Calculated properties

OH/H-terminated Si0.5Ge0.5(100) (OH on Si and H on Ge in each dimer, alternating sides of the row), etch step (*Ge)(*GeH)(*Si)Si(OH) + HCl(g) → (*Ge)(*GeH)SiCl(OH) + *SiH (HCl breaking the Si-Si back bond), Si site with initial bond lengths Si–O 1.66 Å, Si–Si 2.36 Å, Si–Ge 2.40 and 2.47 Å, cleavage of the 2.36 Å bond, 1.22 nm² surface cell by r2SCAN+rVV10 (remark: one random arrangement of the alloy) -> barrier ZPE correction (referenced to the adsorbed initial state) -0.08 eV, zero-point vibrational energy (ZPVE) contribution to the transition state energy relative to isolated reactants -0.02 eV, zero-point vibrational energy (ZPVE) correction to the pre-reaction adsorption energy 0.06 eV, ZPE correction to the reaction energy (separated reactants → product) 0.09 eV
Si(111) with one Cl on each top Si atom, etch step H(g) → H (on its neighbour Si), with none of the surface's bonds parted (the first reaction of H• near the Si-Si back bond of (*Si)3SiCl), cell area 1.15 nm² by r2SCAN+rVV10 (remark: the saddle may be that of another motion) -> ZPE correction to E_a (from the adsorbed state) 0.02 eV, ZPE correction to E_TS (referenced to separated reactants) 0.05 eV
α-cristobalite SiO2(101) surface with a single-silanol density of 4.9 nm⁻², reaction O-AlMeCl* + H2O → O-AlCl(OH)* + CH4 (co-reactant's ligand exchange; following O-H* + AlMe2Cl → O-AlMeCl* + CH4; the grafted Al is bonded to one O and one OH of the surface), surface supercell of 1.63 nm² by r2SCAN+rVV10 -> zero-point vibrational contribution to the activation energy out of the adsorbed precursor state -0.13 eV, zero-point vibrational energy (ZPVE) correction to the TS energy, relative to the separated reactants -0.02 eV, zero-point vibrational energy (ZPVE) correction to the adsorption energy of the reactant before it reacts 0.11 eV, change in zero-point energy from the separated reactants to the separated products 0.03 eV